Computed values

* Mg3ZnSe3S (Amm2, orthorhombic): r2SCAN (remark: doubtful: it includes the strain energy of another functional's geometry) formation energy referenced to the Cmmm phases of Mg3ZnS4 and Mg3ZnSe4 6.767 meV atom⁻¹